We ran harmonic transition-state theory on r²SCAN+rVV10//rev-vdW-DF2 on Pt(CH₃)(CO)₂* → Pt(CO)₂* + CH₃* on Pt(111) (remark: the same calculation in rev-vdW-DF2 missed its lab check on barriers; a ligand is bound by another atom than usual; the barrier may be too low, as DFT didn't follow the whole path; an earlier saddle may be higher) and found that its log10 of the forward rate constant in s⁻¹ (200 °C) is 7.6, its log10 of the forward rate constant in s⁻¹ (300 °C) is 8.6 and its log10 of the forward rate constant in s⁻¹ (400 °C) is 9.3.
When a single antimony adatom at an A-type step, with its square microfacet, on Hf(0001) is calculated with transition-state theory on RPBE with PBEsol's prefactor (remark: the same calculation in r2SCAN+rVV10 missed its lab check on barriers; the program warned about an electronic state; the slab's magnetism may be an artefact), the rate per path of hopping on the terrace (25 °C) is 3.3e+10 s⁻¹.
When Au migration by the interstitial mechanism in wurtzite ZnO (P63mc) (path: the lowest for long-range travel, charge +1) is calculated with DFT (r2SCAN) (remark: a rival form or path lies close; not checked against measurements), the lowest principal value of the saddle's elastic dipole less the ground state's orientation average (positive if it expands the crystal) is -2.5 eV, the middle principal value of the saddle's elastic dipole less the ground state's orientation average (positive if it expands the crystal) is 0.0 eV and the highest principal value of the saddle's elastic dipole less the ground state's orientation average (positive if it expands the crystal) is 2.0 eV.
When the band of the antisymmetric deformation of CH3 bonded to N (2 modes per cell) at the reacting site after the step NMe2* → NMe* + CH3* (earlier: NMe2 is adsorbed alone) on bare Mo(110) (1.1 nm² cell) is calculated with DFT (PBEsol) (remark: not checked against measurements; the product may have lower forms), the infrared intensity (per cell, field normal to the surface) is 0.0 km/mol.
When a Ga atom (bonded to 4 O; 2.31 Å from the defect) at interstitial H (charge +1; as a hydroxyl; nearest metals Ga at 2.3 Å, In at 2.4 Å, Ga at 2.5 Å, In at 2.7 Å and Ga at 2.8 Å) in amorphous In-Ga oxide (In:Ga = 1:5) is calculated with LAK on r²SCAN geometries (remark: such values missed their lab check; a learned potential made the glass), the quadrupole coupling C_Q of ⁷¹Ga is 27.1 MHz.
We ran PBEsol ΔSCF on r²SCAN+rVV10 geometries on an O atom (bonded to C and Hf, and to Ru of the surface) of intact adsorbed Hf(MeCp)2Me(OMe) on (2×2)-O_hcp/Ru(0001) at θ_O = 0.25 (areal coverage of 0.57 per square nanometer) (remark: its lab check passed, but had no case like this; at best metastable, as a reacted form is lower) and found that its core-level O 1s binding energy (from the Fermi level, calibrated to one measured line) is 530.85 eV.
We ran harmonic transition-state theory on optB88-vdW//rev-vdW-DF2 on the reaction AlH3(N(CH3)3)* → AlH2(N(CH3)3)* + H* on Al-terminated Al3Ta(110) precovered with 7.2 CH3 per nm² (slab area 1.4 × 10⁻¹⁴ cm² per cell) (remark: the same calculation in rev-vdW-DF2 missed its lab check on clean surfaces' barriers; an adsorbed state may be short-lived; the layer has a lower arrangement that the search missed; only an estimate, as no saddle converged; may be too fast, as any rise to the separated fragments isn't counted) and found that its log10 of the forward rate constant in s⁻¹ (200 °C) is 11.7, its log10 of the forward rate constant in s⁻¹ (300 °C) is 11.9 and its log10 of the forward rate constant in s⁻¹ (400 °C) is 12.0.
We ran collision-limit rate theory on ωB97M-V//ωB97X-D3(BJ) on the gas-phase ligand exchange Ti(N(CH3)2)2Cl2 + AlH3 → TiH(N(CH3)2)2Cl + AlH2Cl (remark: not checked against measurements; no saddle was found, and the real rate may be far lower; one step's saddle wasn't found in DFT; the pair may be trapped as a complex) and found that its log10 of an upper bound on the rate constant in cm³ molecule⁻¹ s⁻¹ (100 °C, high-pressure limit) is -11.9, its log10 of an upper bound on the rate constant in cm³ molecule⁻¹ s⁻¹ (200 °C, high-pressure limit) is -11.1, its log10 of an upper bound on the rate constant in cm³ molecule⁻¹ s⁻¹ (300 °C, high-pressure limit) is -10.6 and its log10 of an upper bound on the rate constant in cm³ molecule⁻¹ s⁻¹ (400 °C, high-pressure limit) is -10.3.
When Si(100)-(2×1):Br (one Br on each dimer atom) with 5.1 Br per nm² replaced by F (periodic surface cell, 1.18 nm² in area) is calculated with r²SCAN+rVV10 (remark: from a provisional projection), the mean ICOHP of the intact back bonds to Si before the modification (surface Si bonded to 1 F of the added atoms) is -5.28 eV and the mean ICOHP of the intact back bonds to Si after the modification (surface Si bonded to 1 F of the added atoms) is -5.47 eV.
We ran rev-vdW-DF2 on an ordered monolayer of the carboxylic acid C3H6O2 (R-COOH → RCOO* + H*, R = ethyl, H* on a surface anion) on clean AlN(101̄0) surface (grafting density 3.24 molecules/nm², 1 per simulation cell) (remark: this kind of calculation missed its lab check) and found that its monolayer thickness (from the uncoated surface's top atom to the molecules', not counting H) is 3.7 Å.
When iodine-doped SnO₂ (space group P42/mnm) with 3.12% of the oxygen substituted (1.7×10²¹ dopant atoms/cm³) (periodic array of neutral dopants, undoped r2SCAN lattice, site symmetry m, no SOC) is calculated with LAK on r²SCAN geometries (remark: not checked against measurements; the host is distorted throughout the cell; another form is close in energy, and other methods may prefer it), the number of free electrons per dopant is 1.
When an O atom (bonded to 2 Ga and 1 Zn; 2.88 Å from the defect) at an O vacancy holding one H (charge -1; as H on metal; the missing O was bonded to 3 Ga; nearest metals Ga at 1.5 Å, Ga at 2.0 Å, Zn at 2.7 Å, Ga at 2.8 Å and Zn at 3.4 Å) in amorphous Ga-Zn oxide (Ga:Zn = 2:1) is calculated with DFT (r2SCAN) (remark: not checked against measurements; a learned potential made the glass; metals trap two of the electrons; without the cell's charged background, about 0.2 eV higher per unit of positive charge; with the core hole its sign may differ), the initial-state O 1s binding-energy shift (relative to its element's mean in the defect-free film) is -0.35 eV and the initial-state O 1s binding-energy shift (relative to the same atom without the defect) is -0.07 eV.
We ran r²SCAN ΔSCF on a Zn atom (neighbours O at 1.97, 2.00 and 2.04 Å; H at 1.67 Å; nearest metal Zn at 2.79 Å; 1.67 Å from the defect) at an O vacancy holding one H (charge +1; as H on metal; the missing O was bonded to 4 Zn; nearest metals Zn at 1.9 Å, Zn at 1.9 Å, Zn at 2.4 Å, Zn at 3.1 Å and Zn at 3.2 Å) in In-Zn-O in the amorphous phase (In:Zn at. ratio 1:2) (remark: not checked against measurements; a learned potential made the glass; without the cell's charged background, about 0.2 eV higher per unit of positive charge) and found that its core-level Zn 2p binding-energy shift (relative to its element's mean in the defect-free film) is 0.63 eV.
When a ferroelectric o-phase (Pca21) Hf₀.₅Zr₀.₅O₂ (001) layer between two grounded O-terminated IrO₂ (100) contacts (8 cation planes thick, ordered alloy, rutile IrO2 strained to fit the film, abrupt single-domain model, polarization counted from cubic fluorite, with 1/2 O removed and 1/2 F added for each outermost cation at its top interface, polarized toward the top interface) is calculated with RPBE on r²SCAN+rVV10 geometries (remark: not checked against measurements; an electrode reconstructed; the film became distorted at an interface), the out-of-plane electric field in the film (negative if it opposes the polarization) is -9.1 MV/cm.
We ran r²SCAN-D4//ωB97X-D3(BJ) on the gas-phase protolysis Si(CH3)2(OH)2 + H2O → Si(CH3)(OH)3 + CH4 and found that its reaction enthalpy at 298 K is -118.3 kJ/mol.
We ran PBEsol ΔSCF on r²SCAN+rVV10 geometries on a C atom (in C10H10ClHf; bonded to H, 2 C and Hf; one of 10 alike) of reacted HfCp2Cl2 (split into C10H10ClHf (on O) and Cl (on Zr)) on surface-hydroxylated m-ZrO₂(1̄11) (4.5 OH_br/nm²) (areal coverage of 0.75 per square nanometer) (remark: not checked against measurements; other products may be lower) and found that its core-level C 1s binding-energy shift (relative to C bonded to H, 2 C and Hf in gaseous HfCp2Cl2) is -0.63 eV.